Calculated properties

| Formula | Space group | Case | Method | Remark | Result |
|---|---|---|---|---|---|
| TS for the abstraction NbF$_5$ + SiH$_3$ → NbF$_4$ + SiH$_3$F in the gas phase | - | on the doublet potential energy surface | ωB97X-D3(BJ) | - | imaginary-mode wavenumber (magnitude) 144 cm⁻¹; bond length d_Nb–Si of the additional bond between the two reacting species 2.82 Å; Nb–Si Mayer BO (additional inter-reactant bond) 0.48; sum of Hirshfeld charges on the atoms of the first reactant -0.16 e; net spin population on the first reactant fragment 0.49 |
| alpha-quartz silicon dioxide | P3$_2$21 | Va$_{O}$–Sn$_{Si}$ pair, net magnetization 1 μB (q = +1), 0 μB (q = 0) | HISS | one charge is never the lowest (negative U); one vibration describes it poorly; other motions may carry the capture; such barriers missed their lab check, and real ones can be far lower | Marcus barrier for conduction-band electron capture by the +1 charge state 1.64 eV |
| pristine Co(0001) | - | reaction Hf(NMe2)4 → C8H23HfN4* + H* (by C-H scission; Hf(NMe2)4 = tetrakis(dimethylamido)hafnium) at a full inhibitor layer of acetylacetone (enol) (bound by Hacac → C5H7O2* + ½ H2; 2.7 per nm²), less one molecule per cell,, at a gas pressure of 10 Pa, in a 1.47 nm² simulation cell | transition-state theory on rev-vdW-DF2//r2SCAN+rVV10 | not checked against measurements; with estimated vibrations | Arrhenius activation energy at 250 °C, relative to the adsorbed state 0.14 eV; log10 k$_{fwd}$ (k$_{fwd}$ in s⁻¹, adsorbed reactant) at 250 °C 11.7; log10 k$_r$ (reverse reaction, k$_r$ in s⁻¹) at 250 °C 7.3; log10 of the reaction probability at 250 °C -8.0 |
| (Nd, F) co-doped rutile TiO$_2$ with 1 Nd replacing Ti and 1 F replacing O in 8 formula units | - | energetically preferred among sampled configurations, mechanically free, P1 structure | LDA | not checked against measurements; the rutile cell is partly reconstructed; 4f levels left out | theoretical band gap 2.6 eV |